First-principles data

Crystal, Space group, System, Method, Mean electron mass [m_e]
γ-MgH2, Pbcn, +2% biaxial strain in the (001) plane, vdW-DF-cx, 0.39
Ba2H3NO6, P-62m, +1% uniaxial strain along [0001], PBE+D4, 3.99
Sn2PtS6, P-3m1, -, PBE+D3(BJ), 0.42
rhombohedral GaBP2, "R3m, no. 160", -, PBEsol, 0.31